compound; space group; case; theory; remark; result; experiment
α-PtO2; P-3m1; sheet, 4 layers; DFT-LDA; -; electron affinity 5.7 eV; -
Rb3BrI2(110) surface; P4/mmm; 9.1 Å film; RPBE+D3; -; E_vac − E_VBM 4.9 eV; -
PdTe2 (palladium telluride); Pa-3; (001) surface, 6.8 Å film; r2SCAN meta-GGA; -; calculated bandgap 0.3 eV; bulk PdTe2 (C6, P-3m1): band gap 0 eV (a metal, no gap)
Li2PNO2; Cmc21; neutral N interstitial, 48-atom cell, from the pure elements; r2SCAN meta-GGA; -; formation enthalpy 4.4 eV; -
Sn; -; (111) film, about 8 Å thick; DFT (PBEsol); -; "cell length a 3.343 Å; avg. NN distance r_NN 3.156 Å; thickness t measured between outermost atomic centres 4.993 Å"; -
NbWMo intermetallic; Fmm2; (010) surface, 6.8 Å film; DFT (PBEsol); -; work function Φ 4.8 eV; -
W2S3Se; P2_1/m; -; HSEsol; -; calculated bandgap 1.3 eV; -
FeOCl; Pmmn; sheet, 2 layers; rVV10; not the ground state; cleavage energy 0.3 J/m^2; -